Simulation summary

Q: What does HSE06 give for Rb2KNb3O9 in #156?
A: The onset of the high-absorption region (α ≥ 10/μm) is 5.032 eV, the optical reflectivity at a wavelength of 589 nm is 12.71 %, the RI at 589 nm is 2.108, the extinction coefficient at 589 nm is 0.000, the RI at 193 nm is 2.524 and the extinction coefficient at 193 nm is 1.260.

Task: estimate the rev-vdW-DF2 result for InBiSb2S3Te3 in Pm (remark: doubtful).
Answer: onset of the high-absorption region (α ≥ 10/μm) 1.007 eV

Task: estimate the r2SCAN result for SrAg2SnS3Se in #1.
Answer: onset of the high-absorption region (α ≥ 10/μm) 2.392 eV, optical reflectivity at a wavelength of 589 nm 26.18 %, RI at 589 nm 3.086, extinction coefficient at 589 nm 0.170, RI at 193 nm 2.044 and extinction coefficient at 193 nm 1.766

Task: estimate the r2SCAN result for ZnFe2O4 in #141.
Answer: onset of the high-absorption region (α ≥ 10/μm) 1.511 eV, optical reflectivity at a wavelength of 589 nm 19.76 %, RI at 589 nm 2.019, extinction coefficient at 589 nm 0.975, RI at 193 nm 1.446 and extinction coefficient at 193 nm 1.285
In the lab, ZnFe2O4 (franklinite, Fd-3m) shows a refractive index of 2.36 (at 589 nm).

Q: What does HSE06 give for Ag2HgSnS2Se2 in #42?
A: The onset of the high-absorption region (α ≥ 10/μm) is 1.968 eV, the optical reflectivity at a wavelength of 589 nm is 27.08 %, the RI at 589 nm is 3.043, the RI at 193 nm is 2.281 and the extinction coefficient at 193 nm is 1.359.

Q: What does r2SCAN give for SrHfPb2O6 in #216?
A: The onset of the high-absorption region (α ≥ 10/μm) is 3.941 eV, the optical reflectivity at a wavelength of 589 nm is 16.64 %, the RI at 589 nm is 2.378, the extinction coefficient at 589 nm is 0.000, the RI at 193 nm is 1.919 and the extinction coefficient at 193 nm is 0.955.

Q: What does M08-HX give for ZnO in #156 (+1.2% biaxial strain parallel to (0001))?
A: The onset of the high-absorption region (α ≥ 10/μm) is 5.973 eV, the optical reflectivity at a wavelength of 589 nm is 6.949 %, the RI at 589 nm is 1.716, the extinction coefficient at 589 nm is 0.000, the RI at 193 nm is 1.941 and the extinction coefficient at 193 nm is 0.317.
Measurements on unstrained ZnO (P63mc) find a refractive index of 2.029 (at 589 nm).

Q: What does PBEsol give for KAlSiO4 in I-4 (-0.5% biaxial strain in the (001) plane)?
A: The onset of the high-absorption region (α ≥ 10/μm) is 6.648 eV, the optical reflectivity at a wavelength of 589 nm is 5.158 %, the RI at 589 nm is 1.588, the extinction coefficient at 589 nm is 0.000, the RI at 193 nm is 1.895 and the extinction coefficient at 193 nm is 0.116.
In experiments on unstrained KAlSiO4 (kaliophilite), the refractive index is 1.532 (at 589 nm).

Task: estimate the r2SCAN result for SnHfSe4 in P-42c.
Answer: onset of the high-absorption region (α ≥ 10/μm) 2.226 eV, optical reflectivity at a wavelength of 589 nm 25.76 %, RI at 589 nm 3.022, extinction coefficient at 589 nm 0.326, RI at 193 nm 1.682 and extinction coefficient at 193 nm 1.718

Task: estimate the PBEsol result for B5AlN4As2 in R3.
Answer: onset of the high-absorption region (α ≥ 10/μm) 2.850 eV, optical reflectivity at a wavelength of 589 nm 26.96 %, RI at 589 nm 3.159, extinction coefficient at 589 nm 0.065, RI at 193 nm 2.772 and extinction coefficient at 193 nm 1.669

Task: estimate the r2SCAN-L result for ordered Si0.5Ge0.5 in #115 (+1.5% (100) biaxial strain, out-of-plane dimension fixed).
Answer: onset of the high-absorption region (α ≥ 10/μm) 1.921 eV, optical reflectivity at a wavelength of 589 nm 46.07 %, RI at 589 nm 5.038, extinction coefficient at 589 nm 0.955, RI at 193 nm 0.783 and extinction coefficient at 193 nm 2.591

Task: estimate the r2SCANh result for Li2AgF3 in P-3m1 (at 4.5 GPa).
Answer: onset of the high-absorption region (α ≥ 10/μm) 5.311 eV, optical reflectivity at a wavelength of 589 nm 6.310 %, RI at 589 nm 1.671, extinction coefficient at 589 nm 0.000, RI at 193 nm 1.802 and extinction coefficient at 193 nm 0.619

Task: estimate the r2SCAN result for SrVSbO6 in #1.
Answer: onset of the high-absorption region (α ≥ 10/μm) 2.773 eV, optical reflectivity at a wavelength of 589 nm 17.28 %, RI at 589 nm 2.421, extinction coefficient at 589 nm 0.049 and RI at 193 nm 1.953

Q: What does TPSSh give for SO3 in #114?
A: The onset of the high-absorption region (α ≥ 10/μm) is 7.973 eV, the optical reflectivity at a wavelength of 589 nm is 5.967 %, the RI at 589 nm is 1.647, the extinction coefficient at 589 nm is 0.000, the RI at 193 nm is 1.861 and the extinction coefficient at 193 nm is 0.000.

Q: What does r2SCAN+D3(BJ) give for AlGaS2Se in #36?
A: The onset of the high-absorption region (α ≥ 10/μm) is 3.680 eV, the optical reflectivity at a wavelength of 589 nm is 21.20 %, the RI at 589 nm is 2.707, the extinction coefficient at 589 nm is 0.000, the RI at 193 nm is 2.931 and the extinction coefficient at 193 nm is 1.936.

Task: estimate the SCAN+rVV10 result for Cs5AuO2Te in P4/mmm (+1.5% uniaxial strain along [001], other dimensions held).
Answer: onset of the high-absorption region (α ≥ 10/μm) 2.639 eV, optical reflectivity at a wavelength of 589 nm 13.24 %, RI at 589 nm 2.144, extinction coefficient at 589 nm 0.014, RI at 193 nm 1.396 and extinction coefficient at 193 nm 0.976